| Compound | Symmetry | Functional | Result |
|---|---|---|---|
| NdCe3Cs4S8 | R-3m | r²SCAN+rVV10 | net magnetic moment excluding Nd 4f moments 3 μB per formula unit; magnetisation without the neodymium 4f contribution 0.070 T |
| NdCeNa2Se4 | P2/m | r²SCAN+rVV10 | net magnetic moment excluding Nd 4f moments 1 μB per formula unit; magnetisation without the neodymium 4f contribution 0.054 T |
| Os2GdNdP2O2 | P4mm | r²SCAN | net magnetic moment excluding Nd 4f moments 0.00 μB per formula unit |